First-principles data

Crystal & Case & Theory & Remark & Solution energy (taking up rock-salt CaO and giving off monoclinic HfO2) [eV per Ca] & Change on doping in the vacuum-level step (face near the dopants minus far face) [eV] \\
\hline
unsupported 6-cation-layer Hf$_{0.5}$Zr$_{0.5}$O$_2$ (-111) slab cleaved from the monoclinic P21/c phase & Hf and Zr on alternating cation planes, unpassivated surfaces, 1 Ca_Hf and 1 V_O per 44 Å² supercell, dopants in the next-to-outermost cation layer & LDA on r²SCAN+rVV10 geometries & not checked against measurements; includes a move of the O vacancy to the surface & 0.455 & -0.68 \\